Within r²SCAN+SOC, In3NAsSb (Cm) (remark: doubtful: it includes the strain energy of another functional's geometry) is found to have a ΔE_f of -0.09 eV atom⁻¹.

the (100) Al₄Ba₃ surface (Immm, No. 71) (11.4 Å film) was studied in DFT (r2SCAN), where its density of states N(E) averaged over approximately E_F ± 0.2 eV equals 0.983 states/eV per atom.

Within SOGGA, Ba4Ca2FeRuSe12 (C2/m) (remark: doubtful: it includes the strain energy of another functional's geometry) is found to have a ΔE_f of -1.12 eV atom⁻¹.

Within BEEF-vdW, aluminum-site indium (site 1 of 3) in Al₄IrPt₃Y₂ (P4̄m2, No. 115) (1 in 16) (remark: doubtful: it includes the strain energy of another functional's geometry) is found to have a substitution energy of 1.15 eV.

Within rev-vdW-DF2, the (0001) Ir₂Pt surface (P3̄m1, No. 164) (20.0 Å film) is found to have a density of states N(E) averaged over approximately E_F ± 0.2 eV of 1.347 states/eV per atom.

Oxygen-site fluorine (next to 1 Cu and 1 Mo) in CuMoO₄-III (1 in 16) was studied in DFT (r2SCAN) (remark: not the ground state), where its unit-cell parameter a equals 4.672 Å, its cell parameter along the b axis equals 4.875 Å, its c-axis lattice parameter equals 5.830 Å, its average of the 2 shortest interatomic distances from the doping site equals 2.024 Å and its volume change per atom equals -1.102 %.

the (010) As₂B₅PSb₂ surface (Imm2, No. 44) (3.5 Å film) was studied in DFT (r2SCAN) (remark: doubtful), where its work function φ equals 4.31 eV.

Within DFT-PBEsol, Ti3NbAl12 (Im-3m) is found to have a ΔE_f of -0.35 eV atom⁻¹.

Within DFT-PBEsol, zinc-site lithium (site 1 of 3) in Cd₂MgS₆Zn₃ (Cm, No. 8) (1 in 9) is found to have a computed largest energy gap near the Fermi level of 1.897 eV and a computed HOMO-LUMO gap of 0.000 eV.

ordered In₃Se₀.₂₅S₀.₇₅ (R3̄m, No. 166) was studied in DFT (r2SCAN), where its volumetric mass density equals 6.280 g cm⁻³, its mean distance to the closest neighbouring atom equals 2.907 Å, its unit-cell parameter a equals 7.804 Å, its c-axis lattice parameter equals 23.36 Å, its mean bond length at the Se site for 6-fold coordination equals 2.886 Å and its mean bond length at the S site for 6-fold coordination equals 2.834 Å.

The (10-10) surface of Mg3La3Au2In (P-62m) (19.6 Å film) was studied in DFT-PBEsol, where its work function φ equals 2.89 eV.

Within DFT-PBEsol, Ga₂LaSc₂ (I4/mmm, No. 139) is found to have a ΔE_f of -0.51 eV atom⁻¹.

the (101̄0) FrI₂K surface (R3̄m, No. 166) (9.0 Å film) was studied in DFT-PBEsol, where its γ_surf equals 0.19 J m⁻².

Within r²SCAN+SOC, the (112̄0) AuIn₈Pd₆ surface (R3̄, No. 148) (7.8 Å film) is found to have a work function φ of 4.45 eV.

the (100) Ni₃Sb surface (I4/mmm, No. 139) (3.7 Å film) was studied in DFT-PBEsol, where its density of states N(E) averaged over approximately E_F ± 0.2 eV equals 1.272 states/eV per atom.

Within DFT (r2SCAN), the (110) MoSnTi surface (I4/mmm, No. 139) (8.9 Å film) is found to have a work function φ of 4.49 eV.

A neutral oxygen interstitial defect in B₃Ba₄N₆Sr (Im3̄m, No. 229) (28-atom cell, from the pure elements) was studied in DFT (r2SCAN), where its ΔE_f equals -5.66 eV.

A neutral Ca-on-Zn antisite in SrCaZn2Si2 (P-3m1) (24-atom cell, from the pure elements) was studied in OFR2 (remark: doubtful: it includes the strain energy of another functional's geometry), where its ΔE_f equals 1.76 eV.

A neutral Ni-on-Ti antisite in TiNi2Ga (P4/mmm) (32-atom cell) was studied in vdW-DF2, where its density of states N(E) averaged over approximately E_F ± 0.4 eV equals 0.766 states/eV per atom.

Within DFT-PBEsol, the (110) Pd₂Sc₃Zn surface (P4/mmm, No. 123) (7.0 Å film) (remark: doubtful) is found to have a density of states N(E) averaged over approximately E_F ± 0.2 eV of 0.753 states/eV per atom.

Within DFT (LDA), Fe2PdPt5 (I4/mmm) (remark: not the ground state) is found to have a Debye temperature (elastic) of 332.2 K.

Within DFT (LDA), Ga substituting for Sn in Pb2SnBr6 (R-3m) (1 in 4) (remark: doubtful: the moment doesn't fit the electron count, so bands are partly filled on this k-mesh) is found to have a net μ_spin per cell of 0.778 Bohr magnetons and a highest spin moment of any atom of 0.253 Bohr magnetons.

N substituting for O (4-fold site) in LaSbO4 (C2/c) (1 in 16) was studied in hybrid DFT (HSE06), where its computed HOMO-LUMO gap equals 2.522 eV, its net μ_spin per cell equals 1 Bohr magnetons and its highest spin moment of any atom equals 0.720 Bohr magnetons.

A neutral gallium vacancy defect (site 1 of 2) in Ga₂MgSe₂Te₂ (P1, No. 1) (35-atom cell) was studied in TASK, where its net μ_spin per cell equals 0.995 Bohr magnetons and its highest spin moment of any atom equals 0.365 Bohr magnetons.

Within PET-OMat-S (machine-learned potential), the (100) Nb₂S surface (C2/m, No. 12) (6.8 Å film) is found to have a γ_surf of 0.95 J m⁻².

the (101̄0) CuInPd₂Sc₄ surface (R3̄m, No. 166) (6.8 Å film) was studied in DFT-PBEsol, where its density of states N(E) averaged over approximately E_F ± 0.2 eV equals 0.775 states/eV per atom.

A (101)-oriented film of Ag₄RuY₅ (about 10 Å thick (on the ordered crystal's own axes), with Cu for the outermost Ag) was studied in hybrid DFT (HSE06), where its computed band gap equals 0.00 eV.

A free-standing 2D crystal of HfS₈V₂Zr (C2/m, No. 12) (1 layer) was studied in HSE06+D3(BJ), where its VBM depth below vacuum equals 6.41 eV.

the (010) Au₂Ge₄Y₃ surface (C2/m, No. 12) (6.6 Å film) was studied in DFT (LDA), where its work function φ equals 4.00 eV.

The (11-20) surface of Hf2GaC (P63/mmc) (6.5 Å film) was studied in DFT (r2SCAN), where its work function φ equals 3.29 eV.

Within HISS+SOC, Al₂Cu₃InSe₆ (C2, No. 5) is found to have a computed band gap of 1.62 eV.

CoH₆KRb₂ (Fm3̄m, No. 225) was studied in SCAN, where its computed largest energy gap near the Fermi level equals 2.798 eV and its computed HOMO-LUMO gap equals 2.798 eV.